Sr2Mg2CoF10 (space group C2/m); PBE+U; ΔEf -3.66 eV/atom
Ga2TeSe (space group P3m1), at 2 GPa; MACE-MPA-0+D3(BJ) (machine-learned potential); cell volume per atom 25.5 Å3/atom